polar orthorhombic (Pca21) HfO2 with Gd on 6.25% of the cation sites and compensating vacancies on 1.56% of the O sites, (001) film at -3% biaxial strain, one quasi-random Hf30Gd2O63 cell | LDA (remark: not checked against measurements) | mean static dielectric constant at fixed strain: 20.2 | out-of-plane static relative permittivity of the film, strain-clamped: 22.1 | ⟨ε∞⟩: 5.15 | κ along the long axis a (static, fixed strain): 17.5 | constant-strain static dielectric constant, b-axis component: 21.0 | static k value along the polar c axis at fixed strain: 22.1